Crystal	Case	Theory	Remark	Electronic energy of the product complex relative to the separated reactants [kJ/mol]
aqueous cleavage of the Si-N bond of Si(SiH3)2(NH2)-NHSiH3 (a cluster model of silicon-rich nitride) by water	microsolvated by 3 additional waters, in pure water, associative channel	ωB97M-V/SMD//B3LYP-D4	this method missed its lab check	-75.0
Si-Si bond-breaking attack of OH⁻(aq) on the SiH2(SiH3)-SiH3 cluster model of silicon	2 additional explicit water molecules, 1 M etchant, associative mechanism	ωB97M-V/SMD//B3LYP-D4	this method missed its lab check	-121.3
aqueous-phase HF attack that cleaves the Ti–O bond of the Ti-silicate model cluster TiF3-OSi(OH)3	3 extra explicit H2O, [etchant] = 1 M, incoming ligand coordinates to the metal first	ωB97M-V/SMD//B3LYP-D4	this method missed its lab check; includes the metal's uptake of water; the metal may hold too few waters; forms with a further bridge, which can be much lower, were left out	-119.9